Simulation summary

Calculations on interstitially dissolved hydrogen just under the stepped (321) face of molybdenum (14.4 H/nm² adlayer (8 per cell), weakest-bound atom placed in its most stable position at most 2.15 Å beneath the surface, all others adsorbed) with r²SCAN+rVV10 on rescaled rev-vdW-DF2 geometries (remark: the same calculation in rev-vdW-DF2 missed its lab check on pure metals) yield an energy relative to H on the surface of 0.87 eV.
With r²SCAN ΔSCF, we obtain for the Si(Zn)-Cu(Zn) complex in ZnO (zinc monoxide) (charge +1, atom: Si with 4 O at 1.63 to 1.67 Å, part of the defect) (remark: such values missed their lab check; the frozen core may make Si's shifts 10 to 20% too large) a core-level Si 2p binding-energy shift (relative to Si on Zn's site at charge +2) of -0.57 eV, an initial-state part of the Si 2p shift (relative to Si on Zn's site at charge +2) of -0.57 eV and a final-state (screening) part of the Si 2p shift (relative to Si on Zn's site at charge +2) of 0.00 eV.
With optB88-vdW//rev-vdW-DF2, we obtain for Ti(NH2)F2* → TiF2* + NH2* on N/Ti-terminated TiN(100) (remark: this method puts whole depositions too far uphill) a reaction energy (each species adsorbed separately) of 0.98 eV.
Calculations on the etch step *Sr + *OH + HI(g) → *Sr-I + H2O(g) (HI turning OH into H2O, with its I going to Sr) on hydroxylated tetragonal SrTiO3(001), SrO-ended, with 3.3 OH that bridge two Sr and 3.3 lattice OH per nm² (lateral cell area of 1.21 nm²) with rev-vdW-DF2//r²SCAN+rVV10 (remark: not checked against measurements; the surface is metastable, as it has a lower form) yield a reaction energy (from the separated reactants to the separated products) of -1.15 eV.